When orthorhombic B₂GaNi₆ (Immm) is calculated with DFT-r2SCAN, the ρλ figure of merit along the worst transport axis is 25.3 ×10⁻¹⁶ Ω m².

We ran DFT-r2SCAN on tetragonal BiLa₈Si₅ (I4̄) and found that its ρλ figure of merit along the worst transport axis is 98.9 ×10⁻¹⁶ Ω m².

When monoclinic CuGa₂Hf₂ (C2/m) is calculated with DFT-r2SCAN, the ρλ figure of merit along the worst transport axis is 25.7 ×10⁻¹⁶ Ω m².

When CaCo6Sb4 (P-6m2) is calculated with DFT-r2SCAN, the ρλ figure of merit along the worst transport axis is 33.6 ×10⁻¹⁶ Ω m² and the current spin polarisation P is 73 %.

When CeEuAu2 (P21/m) is calculated with DFT-r2SCAN, the ρλ figure of merit along the worst transport axis is 24.2 ×10⁻¹⁶ Ω m² and the current spin polarisation P is -27 %.

We ran DFT-r2SCAN on tetragonal MgNi₂P₂ (I4/mmm) and found that its ρλ figure of merit along the worst transport axis is 12.9 ×10⁻¹⁶ Ω m².

We ran DFT-r2SCAN on monoclinic RhY₄ (Pm) and found that its ρλ figure of merit along the worst transport axis is 58.4 ×10⁻¹⁶ Ω m² and its current spin polarisation P is -14 %.

When tetragonal RuSn₃Y (I4mm) is calculated with DFT-r2SCAN, the ρλ figure of merit along the worst transport axis is 29.5 ×10⁻¹⁶ Ω m².

We ran DFT-r2SCAN on monoclinic Ga₃RuSr (C2/m) and found that its ρλ figure of merit along the worst transport axis is 416 ×10⁻¹⁶ Ω m².

When rhombohedral Co₁₀CrGe₅Mn₄ (R3̄m) is calculated with DFT-r2SCAN, the ρλ figure of merit along the worst transport axis is 38.9 ×10⁻¹⁶ Ω m² and the current spin polarisation P is 95 %.

We ran r²SCAN+rVV10 on monoclinic Ag₂GaSe₃ (Cc) and found that its ρλ figure of merit along the worst transport axis is 44.9 ×10⁻¹⁶ Ω m².

We ran DFT-r2SCAN on monoclinic Rh₃Se₂ (C2/c) and found that its ρλ figure of merit along the worst transport axis is 25.5 ×10⁻¹⁶ Ω m².